## tetragonal La2YO2 (No. 139)
HSE results
VRH shear modulus G: 20.61 GPa
aggregate Young's modulus Y (VRH): 53.22 GPa
elastic stiffness constant C11: 78.91 GPa
elastic stiffness constant C12: 35.50 GPa
elastic stiffness constant C13: 21.65 GPa
elastic stiffness constant C33: 69.71 GPa

## tetragonal HfZrPt2AlBi (No. 82)
mBJ results
calculated band-gap energy: 1.01 eV

## monoclinic Mn3Co2Pt3Ni4 (No. 10)
vdW-DF2 results
remark: doubtful: it includes the strain energy of another functional's geometry
formation energy from the elements: 0.02 eV/atom

## tetragonal MnPd2Ni (No. 123)
DFT-LDA results
remark: not the ground state
magnetic moment per atom: 1.11 Bohr magnetons per atom

## cubic CsRbNaYCl6 (No. 216), -0.8% biaxial strain parallel to (001)
r²SCAN results
calculated smallest direct gap: 5.633 eV

## Zr2NbWN4 (C2/m)
SevenNet-l3i5 (machine-learned potential) results
cell volume per atom: 11.5 Å^3/atom

## tetragonal Sr7Bi3O2 (No. 139)
GGA-PBEsol results
lattice parameter a: 4.991 Å
length of lattice vector c: 28.34 Å
density ρ: 5.984 g/cc
mean distance to the closest neighbouring atom: 2.852 Å

## Co4Cu3 (I4/mmm)
r²SCAN results
electronic DOS in a window of about ±0.2 eV centered on the Fermi energy: 0.610 states/eV per atom
spin polarization near EF: -56.59 %
highest spin magnetic moment among all atomic sites: 1.785 Bohr magnetons

## cubic SrVS3 (No. 221), keeping the SrSiS3 lattice
r²SCAN results
calculated band-gap energy: 0.00 eV

## Hf2W7 (P-3m1), -2% biaxial strain in the (0001) plane
GGA-PBEsol results
cell volume per atom: 16.1 Å^3/atom

## GdCo2Ge2 (I4/mmm)
PBEsol+SOC results
magnetic moment per atom: 0.00 Bohr magnetons per atom

## tetragonal MoW7 (No. 123)
r²SCAN results
cell volume per atom: 15.9 Å^3/atom

## orthorhombic niobia (No. 51)
TASK results
hole effective mass mh* harmonically averaged over directions: 1.734 m₀

## CaAgAsS4 (I-4)
HSE results
calculated band-gap energy: 3.02 eV

## cubic Ni2CoSn (No. 216)
SevenNet-0 (machine-learned potential) results
frequency of the lowest Γ-point optical mode (negative values denote imaginary frequencies): 128.9 cm^-1

## C7H6N4S (P-1), at 0.5 GPa
DD-RSH-CAM results
calculated smallest direct gap: 4.295 eV

## cubic tristrontium tungstate (No. 225)
GGA-PBEsol results
cell volume per atom: 15.2 Å^3/atom

## monoclinic Ag2Co8Ni (No. 12)
GGA-PBEsol results
magnetic moment per atom: 1.26 Bohr magnetons per atom

## tetragonal LiNbIrAl (No. 131)
r²SCAN results
cell volume per atom: 14.7 Å^3/atom

## monoclinic CoPtSe4 (No. 13)
PET-OMat-S (machine-learned potential) results
remark: doubtful: it includes the strain energy of another functional's geometry
total energy with respect to the P2/m-ordered phase: -0.305 meV/atom

## tetragonal PtNi8 (No. 139), FM spin arrangement
vdW-DF-C09 results
calculated band-gap energy: 0.00 eV

## Hf2Cu2PbSiAs2 (P-4m2)
PET-OMat-S (machine-learned potential) results
remark: without LO-TO splitting
highest Γ-point phonon frequency: 296 cm^-1

## trigonal elemental selenium (No. 152)
MACE-MPA-0+D3(BJ) (machine-learned potential) results
compression modulus: 21 GPa
experimental value: bulk modulus = 9.1 GPa (hexagonal, 298 K)

## orthorhombic Lu3CP (No. 63)
BLYP results
remark: doubtful: it includes the strain energy of another functional's geometry
formation energy from the elements: -0.83 eV/atom